We ran HISS on a vacant N site near the interface of Si3N4 on both polar faces of Al0.25Ga0.75N (interface 2, Al0.25Ga0.75N (000-1) (N face)/amorphous Si3N4, d = 2.3 Å into the Si3N4, site bonded to 3 Si atoms) (remark: one site in one model; shallow levels aren't counted; includes a wider rearrangement of the stack; the defect moves or rebonds away from this site) and found that its stable charge with the Fermi level at the VBM of Al0.25Ga0.75N is 3 e and its stable charge with the Fermi level at the CBM of Al0.25Ga0.75N is -1 e.